{"formula": "gas-phase dissociation Ni(MeCp)F → NiF + MeCp", "xc": "ωB97M-V//ωB97X-D3(BJ)", "remark": "not checked against measurements", "bond dissociation energy D_0 [eV]": 3.49}
{"formula": "Br⁻ production by DEA to gas-phase SnFBr₃ with SnFBr₂ as the neutral fragment", "xc": "CCSD(T)//ωB97X-D3(BJ)", "remark": "not checked against measurements", "thermochemical threshold at 0 K [eV]": -0.24}